First-principles data

V_O defect in the interface region of a-HfO2 on a-In2O3, site in the amorphous In2O3 film, 6.5 Å off interface 2, CN = 4 (In)
functional: TASK
remark: one site in one model; one charge is only metastable; the glass itself may hold the carrier; not converged with the cell's size; a lower structure may be missing; the same calculation in HSE06 missed its lab check
(+2/+1) charge transition level above the a-In2O3 VBM: 2.55 eV